Crystal; Symmetry; System; Method; Remark; Result
reaction Ir(acac)3* → Ir(acac)2* + acac* on Ir(111) precovered with 3.7 CH3 per nm²; -; 1.61 nm² cell, acac: acetylacetonate; rev-vdW-DF2; DFT didn't follow the whole path; "Ir–O distance in the transition state, breaking bond 2.08 angstrom; abs(ν_imag) at the TS, rigid slab 106 cm^-1; transition-state net Bader charge of the adsorbate -0.54 e; ZPE difference between transition state and initial state -0.01 eV"
a bilayer of ZrSSe (S-Zr-Se from the bottom) in AbC CbA stacking; -; sites lettered from the bottom, anions in capitals; r2SCAN+rVV10; not checked against measurements; "energy measured from that of the AbC AcB stacking sequence 63.57 meV per unit cell; vertical separation between the closest atomic planes of neighboring layers 3.630 angstrom; potential step (top vacuum minus bottom vacuum) -159.4 mV"
aqueous ionization of [Cr(C4H4O6)(H2O)4]⁺ to [Cr(C4H3O6)(H2O)3] and H⁺ accompanied by H2O loss; -; ligand, in any protonation state: L-tartrate; ωB97M-V/SMD//B3LYP-D4 with no outer waters and a literature proton hydration energy; "this method missed its lab check; the method's mean absolute error on like measurements is 4.1 log units"; "pKa (25 °C) -3.9; standard Gibbs free energy change for the reaction at 25 °C -22.0 kJ/mol"
wurtzite AlN; -; complex formed by a Si atom occupying an Al lattice site and a Ga atom occupying an Al lattice site (Si_{Al}–Ga_{Al}), charge +1, atom: Ga with 4 N at 1.93 to 2.00 Å, part of the defect; PBEsol ΔSCF on r2SCAN geometries; such values missed their lab check, which had only other elements; ΔEB(Ga 2p) relative to Ga_Al (q = 0) 0.59 eV
alpha-Al2O3; R-3c; complex formed by interstitial Cu and a Ga atom occupying an Al lattice site (Cu_{i}–Ga_{Al}), charge +3, spin 1, about C1 symmetry, nucleus: O with 1 Cu at 1.92 Å and 4 Al at 1.92 to 2.12 Å, 1.92 Å from the atom with the most spin; hybrid DFT (HSE06); -; PAW-sphere p spin population of the atom 0.139 electrons
reaction Pt(CH2CHCH2)* + O* → Pt(CH2CHCH)* + OH* on the Pt(111) surface; -; -; harmonic transition-state theory on r2SCAN+rVV10//rev-vdW-DF2; the same calculation in rev-vdW-DF2 missed its lab check on barriers; "log10 of the forward rate constant in s⁻¹ at 200 °C, per site at unit coverages -1.9; log10 of the forward rate constant in s⁻¹ at 300 °C, per site at unit coverages 0.7; log10 of the forward rate constant in s⁻¹ at 400 °C, per site at unit coverages 2.5; log10 of the reverse rate coefficient in s⁻¹ per surface site at 300 °C, for unit coverages of the reacting species 2.6"
bare Ru(0001); -; "band of the torsion of CH3 bonded to N (the higher in wavenumber of 2 such; 6 modes per cell) at the reacting site after the step Ta(NMe2)5 → Ta(NMe2)4* + NMe2*, 1.0 nm² cell"; r2SCAN+rVV10; "such values missed their lab check in r2SCAN+rVV10; the product may have lower forms"; "minimum harmonic wavenumber among the band's modes 345 cm^-1; harmonic wavenumber of the highest mode in the band 445 cm^-1"
gaseous NbF4(NEtMe); -; name: (ethylmethylamido)tetrafluoroniobium; binary-encounter-Bethe (BEB) theory on Hartree-Fock orbitals with an ωB97M-V threshold; not checked against measurements; "total electron ionization cross section at 10 eV 0.00561 Å²; total electron ionization cross section at 12 eV 0.226 Å²; total electron ionization cross section at 15 eV 0.629 Å²; total electron ionization cross section at 20 eV 2.79 Å²; total electron ionization cross section at 30 eV 7.95 Å²; total electron ionization cross section at 50 eV 13.2 Å²"
H-covered Si(111) with one adatom bound to each topmost Si; -; etch step (*Si)3SiH + Br(g) → (*Si)3Si• + HBr(g) (Br• taking H), 1.15 nm² surface cell; r2SCAN+rVV10; the saddle may be that of another motion; "Δμ⊥ per cell (initial surface → TS, outward positive) -0.34 e Å; partial atomic charge (Hirshfeld) of the reacting Si in the transition structure 0.05 e; partial atomic charge (Hirshfeld) of the reacting H in the transition structure -0.01 e; partial atomic charge (Hirshfeld) of the reacting Br in the transition structure -0.13 e"
O-substituted TiN(100) (5.6 O per nm² on N sites), initially bare; -; recoil ejection of TiO2 from the surface, collective outward surface-normal recoil of 17.42 eV on TiO2 with its co-shared ligands, 3 Ti-N and 8 O-Ti substrate bonds, Ti 0.27 Å below the highest atom, 0.71 nm² cell, 0 K, one trajectory; r2SCAN molecular dynamics; -; "sum of the sphere-projected local magnetic moments on the TiO2 at 79.86 fs 0.81 μB; sum of the sphere-projected local magnetic moments on the TiO2 at 99.89 fs 0.07 μB; sum of the sphere-projected local magnetic moments on the TiO2 at 122.47 fs 0.26 μB"
TS3 for Zr–O cleavage by HF in the ZrO2 cluster model ZrF3-OZr(OH)3 in aqueous solution; -; "3 further explicit waters, etchant at 1 mol/L, a path on which the metal first binds the new group; at this point: Zr-O breaks"; ωB97M-V/SMD//B3LYP-D4; -; "WBI of the Zr–O bond to the leaving group 0.06; IAO charge on the central Zr atom 1.94 e; IAO-derived partial atomic charge on the O being displaced -0.84 e"
amorphous In2O3; -; "O atom (bonded to 4 In; 3.11 Å from the defect) at an O vacancy with one H 2.1 Å away (charge -1; as H on metal; the missing O was bonded to 3 In; the metals nearest to the vacant site are In at 1.6 Å, In at 1.8 Å, In at 2.1 Å, In at 3.6 Å and In at 3.8 Å)"; LAK on r2SCAN geometries; "such values missed their lab check; a learned potential made the glass; it may ionize in a larger cell; metals trap two of the electrons, and in HSE06 such forms are almost never as stable as charge +1"; nuclear quadrupole coupling constant C_Q of ¹⁷O 2.23 MHz
In-Ga-Zn oxide (amorphous, 2:1:3 metal atomic ratio); -; "O atom (neighbours Zn at 1.90 Å (which has 4 O), Zn at 1.95 Å (4 O), Zn at 1.96 Å (4 O), In at 2.16 Å (6 O); 2.7 Å from the defect) at an O vacancy holding one H (charge -1; as H on metal; the missing O was bonded to 2 In, 1 Ga and 1 Zn; nearest metals In at 1.8 Å, In at 2.2 Å, Ga at 2.4 Å, Zn at 2.8 Å and Zn at 3.4 Å)"; r2SCAN ΔSCF; "not checked against measurements; a learned potential made the glass; it may ionize in a larger cell; metals trap two of the electrons, and in HSE06 such forms are almost never as stable as charge +1; includes a lasting rearrangement of the glass; without the cell's charged background, about 0.2 eV higher per unit of positive charge"; O 1s chemical shift in binding energy, referenced to the average of all O sites in the defect-free film 0.11 eV
amorphous TiO2; -; reaction Ti-O + H2S → Ti-SH + H-O of one molecule with one Ti-O bond, at one 1.96 Å bond picked as typical, with the attacked Ti bonded to 6 O, and the leaving O to 3 Ti at angles of 99° and 102° to the bond; PBE0-D3(BJ) on r2SCAN+rVV10 geometries; "the same calculation in r2SCAN+rVV10 missed its lab check on reaction energies; a learned potential made the glass; other bonds change too; the search is unsure in glasses with a metal; the attacked bond doesn't fully break"; overall reaction energy from the free gas molecule and guest-free glass to the product (negative if downhill) 2.15 eV
hydroxylated α-cristobalite SiO2(101) (single silanols, 4.9 OH/nm²); -; "reaction Al-O-H* + SiMe3(NMe2) → Al-O-SiMe3* + HNMe2 (next cycle's ligand exchange; following O-H* + AlMe3 → O-AlMe2* + CH4 and then O-AlMe2* + H2O → O-AlMe(OH)* + CH4 and then O-AlMe(OH)* + H2O → O-Al(OH)2* + CH4; the grafted Al is bonded to one O and one OH of the surface), 1.63 nm² supercell"; r2SCAN+rVV10; "the saddle covers only a later part of the step; the starting surface has a lower form"; "change in zero-point energy from the adsorbed initial state to the transition state 0.04 eV; zero-point energy of the transition state relative to that of the isolated reactants 0.03 eV"
Hf_Si near the HfO2/Si(001) interface; -; 8.1 Å into the Si from interface 2, the lower (001) face of Si against HfO2, at a site bonded to 4 Si; hybrid DFT (HSE06); "one site in one model; its depth differs with its charge; this method missed its lab check"; A_iso(177Hf) of the atom with the highest spin population, q = +1 26.8 MHz
oxidation by aqueous H2O2 plus NH3 of the Si-Si back bond of SiF2-Si on an edge of an H-capped Si10 cluster ((100) model); -; explicit solvation +3 H2O, 1 M etchant, components pre-bound, alternative to the lowest path located, stepwise oxidation; ωB97M-V/SMD//B3LYP-D4; this method missed its lab check; free energy of activation ΔG_act (25 °C, max. rise from reactants or any prior minimum) 34.6 kJ/mol
beta-Ga2O3; C2/m; Ca on Ga's site next to interstitial Li, charge +1, spin 1/2, on the Ga site with 6 O at a mean 2.00 Å, about C1 symmetry, nucleus: Ga with 4 O at 1.80 to 1.91 Å, 1.91 Å from the atom with the most spin; hybrid DFT (HSE06); -; "⁶⁹Ga nuclear quadrupole coupling eQV_zz/h 36.5 MHz; η_EFG 0.32; site spin magnetisation (Voronoi-cell integration) -0.005 electrons; s-orbital spin population in the atom's PAW sphere -0.004 electrons; PAW-sphere p spin population of the atom -0.009 electrons; Nd↑ − Nd↓ in the atom's PAW sphere 0.005 electrons"
β-Si3N4(0001) carrying 6.0 Si–H/nm² and 6.0 NH/nm²; -; one impact of a neutral 50 eV Ar atom, normal incidence, impact parameters 0.10 Å to H (0.6 Å above the surface) and 0.53 Å to N (0.2 Å below), slab at 0 K, depth measured from the topmost host atom, positive inward; r2SCAN molecular dynamics; one trajectory, not a mean; "substrate kinetic energy Ek at 24.1 fs 16.84 eV; substrate kinetic energy Ek at 31.8 fs 19.45 eV; substrate kinetic energy Ek at 97.2 fs 11.51 eV; substrate kinetic energy Ek at 151.9 fs 12.11 eV; substrate kinetic energy Ek at 185.1 fs 10.11 eV; substrate kinetic energy Ek at 232.1 fs 8.02 eV"
H:Si(001)-2×1; -; reaction CH3(g) + H* → CH4(g) (abstraction by a radical) at a surface Ge atom next to Si, 2.36 nm² supercell; r2SCAN+rVV10; -; "change in zero-point energy from the adsorbed initial state to the transition state 0.00 eV; zero-point energy of the transition state relative to that of the isolated reactants 0.03 eV; ΔE_ZPE for reactant adsorption before reaction 0.03 eV; ΔE_ZPE of reaction, separated products minus separated reactants 0.20 eV"
wurtzite ZnO; P63mc; complex formed by a Zn vacancy defect and a Si atom occupying a Zn lattice site (Vac_{Zn}–Si_{Zn}), charge 0, C1 symmetry, local vibrational mode: the 4th highest of 5 found about its light atoms, mostly of atoms other than the defect's Si; DFT (r2SCAN); further local modes may be missing; "fraction of the mode's kinetic energy on an O atom 1.67 Å from the defect's Si (largest fraction among 3 such atoms) 0.34; fraction of the mode's kinetic energy on an O atom 1.67 Å from the defect's Si (2nd largest fraction among 3 such atoms) 0.28; kinetic energy distribution (KED) fraction for the 3rd most contributing of 3 O atoms located 1.67 Å from the defect Si 0.23; normalized kinetic energy distribution (KED) weight in the mode for a neighboring O atom 1.62 Å away from the defect's Si 0.10; fraction of the mode's kinetic energy localized on the defect's Si atom 0.05"
reaction Cu(CH3N(CH3)CH2C(CH3)O)(dmap)* → Cu(dmap)* + CH3N(CH3)CH2C(CH3)O* on Al/Cu-terminated θ-CuAl2(101); -; dmap: 1-dimethylamino-2-propoxide; harmonic transition-state theory on rev-vdW-DF2; "this method missed its lab check on barriers; a bond is so stretched that an adsorbate may be little more than its pieces"; "log10 of the forward rate constant in s⁻¹ at 200 °C 9.3; log10 of the forward rate constant in s⁻¹ at 300 °C 9.9; log10 of the forward rate constant in s⁻¹ at 400 °C 10.3"
hexagonal 4H-SiC(11-20), initially bare, with O adsorbed at 22.4 per nm²; -; 1.07 nm² surface cell; r2SCAN+rVV10; "a lower structure may exist; a rebuilt layer, which a real surface needn't reach"; "Bader charge state (average net charge) of newly added O attached to 2 Si -1.66 e; r(O-Si), average bond length for added O atoms bonded to 2 Si 1.644 angstrom"
Ge4SeS3; P-1; interstitial Ru (Ru_{i}), alloy with an ordered atomic arrangement; G0W0 from r2SCAN + r2SCAN+rVV10 relaxation energies; "a lower state may be missing; less sure for a partly filled d or f shell; a charge may not be stable; not converged with the cell's size; not checked against measurements"; "charge-state transition level (+/2+) referenced to the VBM 0.73 eV; charge-state transition level (0/+) referenced to the VBM 0.86 eV; charge-state transition level (-/0) referenced to the VBM 1.01 eV; charge-state transition level (2-/-) referenced to the VBM 1.08 eV"